Calculations on the elementary step CH3CH2I* ⟶ CH3CHI* + H* on a Ru(0001) surface precovered with 1,5-cyclooctadiene at 1.3 nm⁻² (1.59 nm² cell, cod: 1,5-cyclooctadiene) with harmonic transition-state theory on RPBE//rev-vdW-DF2 (remark: a lower path, on which other bonds change too, may exist; any barrier to entering the layer is left out; may be too fast, as any rise to the separated fragments isn't counted; a reactant or product has no intact minimum; further bonds break past the saddle) yield a log10 of the unblocked reaction probability per gas-surface encounter at 300 °C (no blocking by the layer) of -9.8.